{"compound": "gaseous W(CO)(N2)", "system": "name: carbonyl(dinitrogen)tungsten", "method": "binary-encounter-Bethe (BEB) theory on Hartree-Fock orbitals with an ωB97M-V threshold", "remark": "not checked against measurements; Hartree-Fock's electronic state may differ from DFT's; a ground state's spin is unsure", "electron-impact ionization rate coefficient (Maxwellian electrons, kT = 2 eV) [m³/s]": 1e-15, "electron-impact ionization rate coefficient (Maxwellian electrons, kT = 3 eV) [m³/s]": 5.1e-15, "electron-impact ionization rate coefficient (Maxwellian electrons, kT = 5 eV) [m³/s]": 2.3e-14, "electron-impact ionization rate coefficient (Maxwellian electrons, kT = 10 eV) [m³/s]": 9.2e-14}
{"compound": "gaseous B(CF3)Cl2", "system": "name: dichloro(trifluoromethyl)borane", "method": "binary-encounter-Bethe (BEB) theory on Hartree-Fock orbitals with an ωB97M-V threshold", "remark": "not checked against measurements", "electron-impact ionization rate coefficient (Maxwellian electrons, kT = 2 eV) [m³/s]": 6.8e-17, "electron-impact ionization rate coefficient (Maxwellian electrons, kT = 3 eV) [m³/s]": 8.6e-16, "electron-impact ionization rate coefficient (Maxwellian electrons, kT = 5 eV) [m³/s]": 8e-15, "electron-impact ionization rate coefficient (Maxwellian electrons, kT = 10 eV) [m³/s]": 5.5e-14}
{"compound": "gaseous NiPr2", "system": "name: diisopropylaminyl radical", "method": "binary-encounter-Bethe (BEB) theory on Hartree-Fock orbitals with an ωB97M-V threshold", "remark": "not checked against measurements", "electron-impact ionization rate coefficient (Maxwellian electrons, kT = 2 eV) [m³/s]": 2.7e-16, "electron-impact ionization rate coefficient (Maxwellian electrons, kT = 3 eV) [m³/s]": 2.4e-15, "electron-impact ionization rate coefficient (Maxwellian electrons, kT = 5 eV) [m³/s]": 1.8e-14, "electron-impact ionization rate coefficient (Maxwellian electrons, kT = 10 eV) [m³/s]": 1.1e-13}
{"compound": "gaseous HfCl2(NMe2)", "system": "name: dichloro(dimethylamido)hafnium", "method": "binary-encounter-Bethe (BEB) theory on Hartree-Fock orbitals with an ωB97M-V threshold", "remark": "not checked against measurements; Hartree-Fock's electronic state may differ from DFT's", "electron-impact ionization rate coefficient (Maxwellian electrons, kT = 2 eV) [m³/s]": 7.7e-16, "electron-impact ionization rate coefficient (Maxwellian electrons, kT = 3 eV) [m³/s]": 4.7e-15, "electron-impact ionization rate coefficient (Maxwellian electrons, kT = 5 eV) [m³/s]": 2.6e-14, "electron-impact ionization rate coefficient (Maxwellian electrons, kT = 10 eV) [m³/s]": 1.3e-13}
{"compound": "gaseous GaMe(OMe)", "system": "name: methoxo(methyl)gallium", "method": "binary-encounter-Bethe (BEB) theory on Hartree-Fock orbitals with an ωB97M-V threshold", "remark": "not checked against measurements", "electron-impact ionization rate coefficient (Maxwellian electrons, kT = 2 eV) [m³/s]": 4.2e-16, "electron-impact ionization rate coefficient (Maxwellian electrons, kT = 3 eV) [m³/s]": 2.6e-15, "electron-impact ionization rate coefficient (Maxwellian electrons, kT = 5 eV) [m³/s]": 1.4e-14, "electron-impact ionization rate coefficient (Maxwellian electrons, kT = 10 eV) [m³/s]": 7.1e-14}
{"compound": "gaseous NbFCl", "system": "name: chlorofluoroniobium", "method": "binary-encounter-Bethe (BEB) theory on Hartree-Fock orbitals with an ωB97M-V threshold", "remark": "not checked against measurements; Hartree-Fock's electronic state may differ from DFT's", "electron-impact ionization rate coefficient (Maxwellian electrons, kT = 2 eV) [m³/s]": 3.4e-16, "electron-impact ionization rate coefficient (Maxwellian electrons, kT = 3 eV) [m³/s]": 2.3e-15, "electron-impact ionization rate coefficient (Maxwellian electrons, kT = 5 eV) [m³/s]": 1.3e-14, "electron-impact ionization rate coefficient (Maxwellian electrons, kT = 10 eV) [m³/s]": 6.3e-14}
{"compound": "gaseous VO2", "system": "name: vanadium dioxide", "method": "binary-encounter-Bethe (BEB) theory on Hartree-Fock orbitals with an ωB97M-V threshold", "remark": "not checked against measurements; its ionization threshold is unsure; Hartree-Fock's electronic state may differ from DFT's", "electron-impact ionization rate coefficient (Maxwellian electrons, kT = 2 eV) [m³/s]": 9.3e-17, "electron-impact ionization rate coefficient (Maxwellian electrons, kT = 3 eV) [m³/s]": 8.3e-16, "electron-impact ionization rate coefficient (Maxwellian electrons, kT = 5 eV) [m³/s]": 6e-15, "electron-impact ionization rate coefficient (Maxwellian electrons, kT = 10 eV) [m³/s]": 3.4e-14}
{"compound": "gaseous GaOCl", "system": "name: chlorooxogallium", "method": "binary-encounter-Bethe (BEB) theory on Hartree-Fock orbitals with an ωB97M-V threshold", "remark": "not checked against measurements", "electron-impact ionization rate coefficient (Maxwellian electrons, kT = 2 eV) [m³/s]": 1.7e-16, "electron-impact ionization rate coefficient (Maxwellian electrons, kT = 3 eV) [m³/s]": 1.4e-15, "electron-impact ionization rate coefficient (Maxwellian electrons, kT = 5 eV) [m³/s]": 9.5e-15, "electron-impact ionization rate coefficient (Maxwellian electrons, kT = 10 eV) [m³/s]": 5e-14}
{"compound": "gaseous ZnMe(NSi2H6)", "system": "name: (disilylamido)(methyl)zinc", "method": "binary-encounter-Bethe (BEB) theory on Hartree-Fock orbitals with an ωB97M-V threshold", "remark": "not checked against measurements", "electron-impact ionization rate coefficient (Maxwellian electrons, kT = 2 eV) [m³/s]": 3.6e-16, "electron-impact ionization rate coefficient (Maxwellian electrons, kT = 3 eV) [m³/s]": 3e-15, "electron-impact ionization rate coefficient (Maxwellian electrons, kT = 5 eV) [m³/s]": 2e-14, "electron-impact ionization rate coefficient (Maxwellian electrons, kT = 10 eV) [m³/s]": 1.1e-13}
{"compound": "gaseous CF3SH", "system": "name: trifluoromethanethiol", "method": "binary-encounter-Bethe (BEB) theory on Hartree-Fock orbitals with an ωB97M-V threshold", "remark": "not checked against measurements", "electron-impact ionization rate coefficient (Maxwellian electrons, kT = 2 eV) [m³/s]": 8.5e-17, "electron-impact ionization rate coefficient (Maxwellian electrons, kT = 3 eV) [m³/s]": 8e-16, "electron-impact ionization rate coefficient (Maxwellian electrons, kT = 5 eV) [m³/s]": 6e-15, "electron-impact ionization rate coefficient (Maxwellian electrons, kT = 10 eV) [m³/s]": 3.8e-14}
{"compound": "gaseous In(allyl)2", "system": "name: bis(allyl)indium", "method": "binary-encounter-Bethe (BEB) theory on Hartree-Fock orbitals with an ωB97M-V threshold", "remark": "not checked against measurements", "electron-impact ionization rate coefficient (Maxwellian electrons, kT = 2 eV) [m³/s]": 1.4e-15, "electron-impact ionization rate coefficient (Maxwellian electrons, kT = 3 eV) [m³/s]": 7.4e-15, "electron-impact ionization rate coefficient (Maxwellian electrons, kT = 5 eV) [m³/s]": 3.5e-14, "electron-impact ionization rate coefficient (Maxwellian electrons, kT = 10 eV) [m³/s]": 1.5e-13}
{"compound": "gaseous ZrCp2Cl", "system": "name: chlorobis(cyclopentadienyl)zirconium", "method": "binary-encounter-Bethe (BEB) theory on Hartree-Fock orbitals with an ωB97M-V threshold", "remark": "not checked against measurements; Hartree-Fock's electronic state may differ from DFT's", "electron-impact ionization rate coefficient (Maxwellian electrons, kT = 2 eV) [m³/s]": 1.7e-15, "electron-impact ionization rate coefficient (Maxwellian electrons, kT = 3 eV) [m³/s]": 9.7e-15, "electron-impact ionization rate coefficient (Maxwellian electrons, kT = 5 eV) [m³/s]": 4.9e-14, "electron-impact ionization rate coefficient (Maxwellian electrons, kT = 10 eV) [m³/s]": 2.2e-13}